Compound & Symmetry & Case & Method & Static dielectric constant ε$_s$ (AMSET input) & Effective polar optical phonon energy [meV] \\
\hline
Sr2Bi2Te5 & P-3m1 & temperature: 600, bands: hse06, carriers: electrons, doping: 19 & phonons at Γ and the response to a field (r²SCAN+rVV10) & 32.1 & 15 \\